Calculated properties

reaction Al(C2H5)3* → Al(C2H5)2* + C2H5* on the Al/Ni termination of NiAl(110) precovered by iPr-amd at 0.6 per nm², 1.64 nm² cell, iPr-amd: N,N'-diisopropylacetamidinate
functional: harmonic transition-state theory on RPBE//rev-vdW-DF2
remark: may be too fast, as any rise to the separated fragments isn't counted; the reactant is unbound in this method, so this means little
log10(k_f/s⁻¹) at 200 °C: 9.2
log10(k_f/s⁻¹) at 300 °C: 9.8
log10(k_f/s⁻¹) at 400 °C: 10.2

hydroxylated wurtzite ZnO(0001) with a bridging OH density of 5.6 × 10¹⁴ cm⁻², surface Zn atom (bonded to 4 O; 1.3 Å below the adsorbate-free surface's top heavy atom; one of 3 alike) beside reacted AlEt3 (split into C4H10Al (on O) and C2H5 (on Zn)), coverage 0.92 per nm²
functional: r2SCAN+rVV10
remark: the slab has an unscreened polarization field; other products may be lower
minimum Zn–O bond length: 1.96 Å
distance from Zn to its farthest bonded O neighbor: 2.01 Å

SiGe (F-43m) with Be on 6.25% of the Ge sites (1.5×10²¹ cm⁻³), ordered alloy, periodic array of neutral dopants, at the undoped r2SCAN lattice, no spin-orbit coupling
functional: TASK on r2SCAN geometries
remark: not checked against measurements
calculated E_g (undoped host): 1.105 eV

HCOOH adsorbed on freestanding monolayer h-BN, coverage 0.74 per nm², intact
functional: r2SCAN+rVV10
remark: not checked against measurements
adsorption energy E_ads (negative = exothermic): -0.28 eV

gaseous La(NMe2)(OH), name: (dimethylamido)(hydroxo)lanthanum
functional: ωB97M-V//ωB97X-D3(BJ)
remark: not checked against measurements
IE_ad: 4.63 eV

thermal ALD of CuAl2 on Al/Cu-terminated θ-CuAl2(101) from Cu(P(CH3)3)Cp, then Al(N(CH3)2)3, then H2, doses: 10 Pa for 2 s then 100 Pa for 10 s then 100 Pa for 10 s, with 5 s purges
functional: a mean-field microkinetic model on rev-vdW-DF2 (worse than guessing on published processes)
remark: this model missed its lab check; the precursor already loosens a ligand as it lands; the model has no sink for the precursor's carbon, so any that stays limits growth; saturation is unsure, as dense layers rebuild the surface; unlimited, CVD-like growth from an endless supply of gas, off the film's composition, with solid C favoured; the amount may depend on the film's assumed reach; the co-reactant alone keeps depositing its own metal
net growth per cycle (GPC) of Al at 400 °C: 3400 atoms/nm²
net growth per cycle (GPC) of Cu at 400 °C: 40 atoms/nm²

gaseous TeHPh, name: hydrido(phenyl)tellurium
functional: binary-encounter-Bethe (BEB) theory on G0W0 levels//ωB97X-D3(BJ)
remark: not checked against measurements
total electron impact ionisation cross-section at 70 eV: 19.9 Å²
total electron impact ionisation cross-section at 100 eV: 18.8 Å²
total electron impact ionisation cross-section at 200 eV: 14.4 Å²
total electron impact ionisation cross-section at 500 eV: 8.19 Å²
total electron impact ionisation cross-section at 1000 eV: 4.91 Å²

bare GaN(10-10), reaction PH3(g) → PH2* + H* (dissociative adsorption; PH2 goes to the Ga atom and H to the N atom) at two bonded surface atoms (bare Ga and bare N), 1.32 nm² cell
functional: ωB97M-V//r2SCAN+rVV10
remark: r2SCAN+rVV10 missed its lab check on barriers
activation barrier from the adsorbed state: 1.03 eV
relative energy of the transition state (zero = separated reactants): 0.05 eV
activation energy of the reverse reaction: 2.47 eV

gallium zinc oxide (amorphous, 1 Ga per 1 Zn), O atom (of a hydroxyl; neighbours Ga at 1.85 Å (which has 4 O), Ga at 1.88 Å (4 O); H at 1.028 Å; 1.03 Å from the defect) at interstitial H (charge +1; as a hydroxyl; nearest metals Ga at 2.4 Å, Ga at 2.5 Å, Ga at 2.5 Å, Zn at 2.6 Å and Zn at 2.7 Å), 1 eV broadening, energy scale calibrated to ZnO's measured peak
functional: LAK with a full core hole on r2SCAN geometries
remark: such values missed their lab check; a learned potential made the glass
O K-edge absorption onset at a cross section of 0.25 Mb: 534.27 eV
O K-edge XAS centroid (528–548 eV): 539.76 eV
O K-edge XANES peak energy (peak 1 of 2): 535.7 eV
O K-edge XAS peak position (peak 2 of 2): 540.0 eV

indium gallium oxide (amorphous, 3 In per 1 Ga), O atom (bonded to 2 In and 1 Ga at 1.85 to 2.25 Å), defect-free, quenched sample 8
functional: HSE06 on r2SCAN geometries
remark: such values missed their lab check; a learned potential made the glass
¹⁷O C_Q: -3.14 MHz

non-crystalline In2O3, O atom (bonded to 4 In; 3.77 Å from the defect) at interstitial H (charge -1; as H on metal; nearest metals In at 1.9 Å, In at 2.0 Å, In at 2.8 Å, In at 3.0 Å and In at 3.3 Å)
functional: LAK on r2SCAN geometries
remark: such values missed their lab check; a learned potential made the glass; usually not the lowest form at this charge
¹⁷O C_Q: 1.84 MHz

indium zinc oxide (amorphous, 2 In per 1 Zn), In atom (bonded to 5 O at 2.05 to 2.34 Å), defect-free, quenched sample 8
functional: r²SCAN
remark: such values missed their lab check, which had only other elements; a learned potential made the glass
¹¹⁵In quadrupolar coupling constant C_Q: -247 MHz
quadrupole asymmetry parameter η: 0.67

N2 interstitial in amorphous In-Zn oxide with a cation ratio of In:Zn = 1:1, mean over sites beside voids
functional: DD-PBE0 + transition-state theory with r2SCAN prefactors
remark: a learned potential made the glass; not checked against measurements; a lower hop is often missed; one hop doesn't show how mobile it is
common logarithm of the N2 jump rate over the lowest barrier, per second, 100 °C, charge state 0: -8.7
common logarithm of the N2 jump rate over the lowest barrier, per second, 250 °C, charge state 0: -2.4
common logarithm of the N2 jump rate over the lowest barrier, per second, 400 °C, charge state 0: 1.0

H-terminated Si(111) (one H per surface Si atom), etch step (*Si)3Si(OCH3) + HF(g) → (*Si)2SiF(OCH3) + *SiH (HF breaking the Si-Si back bond), 1.15 nm² cell
functional: r2SCAN+rVV10
Si-F distance at the transition state (a bond that the reaction forms): 1.98 Å
Si-H distance at the transition state (a bond that the reaction forms): 1.71 Å
fluorine–hydrogen separation in the transition state for the bond that breaks: 1.24 Å
TS bond distance of the Si–Si bond cleaved in the reaction: 2.72 Å
lower bound on the magnitude of the TS imaginary frequency: 877 cm⁻¹

α-cristobalite SiO2(101) with 4.9 single silanols per nm², band of the Hf-N stretch of NH bonded to C and Hf (one mode per cell) at the reacting site after the step O-HfCl3* + MeNH2 → O-HfCl2(NHMe)* + HCl (earlier: HfCl4 binds at O-H and loses Cl as HCl), 1.6 nm² cell
functional: GGA-PBEsol
remark: not checked against measurements; another conformer than in r2SCAN+rVV10; the product may have lower forms; less sure, as it couples to atoms that were held; rough, from few k-points
infrared intensity per cell, sum of the two in-plane polarizations: 110 km/mol

fluorine segregated at the Cu(111)∥Ti(0001) coincidence interface, one solute atom per 0.66 nm², matched at 4:3 surface cells, rotated by 30°, Ti strained by -0.6% and -0.6%
functional: r²SCAN
remark: not checked against measurements; an idealized interface, with no sites tried inside the Ti; the conductor would break within itself first
free-surface segregation energy of a substitutional solute in copper, segregated to the Cu fracture surface (negative if bound): -2.42 eV

6-layer WSe2 polytype stacked AbA CaC BcB CaC AbA BcB (anion sites in capitals, lettered from the bottom), sites lettered from the bottom, anions in capitals
functional: optB86b-vdW
remark: not checked against measurements; sensitive to the choice of valence shells
perpendicular separation of neighbouring atomic planes across the gap between layers 1 and 2 from the bottom: 3.194 Å
perpendicular separation of neighbouring atomic planes across the gap between layers 2 and 3 from the bottom: 3.194 Å
perpendicular separation of neighbouring atomic planes across the gap between layers 3 and 4 from the bottom: 3.195 Å
perpendicular separation of neighbouring atomic planes across the gap between layers 4 and 5 from the bottom: 3.193 Å
perpendicular separation of neighbouring atomic planes across the gap between layers 5 and 6 from the bottom: 3.195 Å

indium zinc oxide (amorphous, 1 In per 5 Zn), O atom (bonded to 2 In and 2 Zn; 3.04 Å from the defect) at an O vacancy (charge 0; the missing O was bonded to 4 Zn; nearest metals Zn at 1.6 Å, Zn at 1.7 Å, Zn at 1.8 Å, Zn at 2.0 Å and Zn at 3.4 Å)
functional: r²SCAN
remark: such values missed their lab check; a learned potential made the glass
¹⁷O C_Q: 2.51 MHz
quadrupole asymmetry parameter η: 0.55

GaP, rhodium incorporated on the gallium sublattice, net spin 2 μB at charge 0 and 3 μB at charge -1, in a metastable form at charge 0
functional: HSE
total mass-weighted distortion ΔQ (0/-1): 1.96 amu^½ Å
largest atomic displacement between the 0 and -1 charge states: 0.12 Å

(0001)-oriented beta-Si3N4 with surface concentrations of 6.0 NH2/nm2 and 6.0 NH/nm2, reaction N-SiH(NMe2)2* + NH3 + NH3 → N-SiH(NH2)(NMe2)* + HNMe2 + NH3 (co-reactant's ligand exchange; following N-H* + SiH(NMe2)3 → N-SiH(NMe2)2* + HNMe2; the grafted Si is bonded to one NH of the surface), 1.50 nm² cell
functional: r2SCAN+rVV10
ZPVE correction to ΔE‡ referenced to the adsorbed reactants: 0.02 eV
ΔZPE (separated reactants → transition state): 0.14 eV
zero-point correction to the co-adsorption energy of both molecules before reaction: 0.13 eV
ZPE contribution to ΔE_rxn (separated products relative to separated reactants): 0.10 eV

AlN, complex of hafnium incorporated on the aluminum sublattice and scandium incorporated on the aluminum sublattice, charge -1, spin 1, about Cs symmetry, nucleus: Hf with 5 N at 2.05 to 2.79 Å, part of the defect and with the most spin
functional: DD-PBE0 on HSE06 geometries
remark: hardly checked against measurements for such a metal; the orbital term is left out, and may be large; the isotropic part lacks core polarization
A_iso(¹⁷⁷Hf): 51.0 MHz
axial part (A∥ − A_iso)/2 of the ¹⁷⁷Hf hyperfine tensor: 6.16 MHz

amorphous oxide with a metal composition of In:Ga:Zn = 3:2:1, O atom (bonded to 3 In; 2.64 Å from the defect) at interstitial H (charge -1; as H on metal; nearest metals Zn at 1.6 Å, In at 1.9 Å, In at 2.8 Å, Ga at 3.1 Å and In at 3.4 Å)
functional: HSE06 on r2SCAN geometries
remark: such values missed their lab check; a learned potential made the glass; usually not the lowest form at this charge; includes a lasting rearrangement of the glass
¹⁷O C_Q: 5.62 MHz

silicon-rich hydrogenated amorphous silicon nitride (SiN:H) with 13% H (modelled as Si52N56H16), reaction Si-N + HBr → Si-Br + H-N of one molecule with one Si-N bond, at one 1.78 Å bond picked for a low transition state, with the attacked Si bonded to 3 N and 1 Si, and the leaving N to 3 Si at angles of 103° and 113° to the bond
functional: PBE0-D3(BJ) on r2SCAN+rVV10 geometries
remark: the same calculation in r2SCAN+rVV10 missed its lab check on reaction energies; the glass is a bond-switching model; the attacked bond doesn't fully break
energy of the product minus that of the free molecule plus the empty glass: -0.89 eV

bare InN(10-10), reaction Ga(CH3)3(g) → Ga(CH3)2* + CH3* (dissociative adsorption; Ga(CH3)2 goes to the N atom and CH3 to the In atom) at two top atoms that face each other across a trough (bare In and bare N), 1.61 nm² cell
functional: r2SCAN+rVV10
remark: this method missed its lab check on barriers
activation barrier from the adsorbed state: 0.02 eV
relative energy of the transition state (zero = separated reactants): -1.92 eV
activation energy of the reverse reaction: 0.22 eV